compound  system  theory  remark  result
a-WC  prepared by the melt-quenching technique  r2SCAN on PBEsol geometries  some light atoms bonded to each other; a learned potential made the glass  rough W-derived fraction of the atom-projected DOS at the Fermi level 88 %; rough C-derived fraction of the atom-projected DOS at the Fermi level 12 %
gaseous NbF3  name: niobium trifluoride  ωB97X-D3(BJ)  a ground state's spin is unsure  minimum Nb–F distance between central atom and ligand 1.863 angstrom; maximum centre-to-ligand Nb–F distance 1.887 angstrom; smallest F–Nb–F bond angle 105 degrees; maximum bond angle θ(F-Nb-F) 127 degrees
amorphous Al2O3 with 7.2 OH per nm²  band of the O-H stretch of OH bonded to two Al (the 3rd highest in wavenumber of 3 such; one mode per cell), 1.1 nm² cell  rev-vdW-DF2  such values missed their lab check in r2SCAN+rVV10; one small patch, and a learned potential made the glass  band position (harmonic approximation) 3396 1/cm
the gas-phase ion-pair formation e⁻ + Ag(C2H4) → Ag⁻ + C2H4⁺ + e⁻  -  r2SCAN-D4//ωB97X-D3(BJ)  not checked against measurements  minimum energy thermochemically required for the reaction at 0 K 9.13 eV